Simulation summary

With DFT (LDA), we obtain for CAtN in R3m (remark: doubtful) an effective mass of electrons of 0.87 mₑ.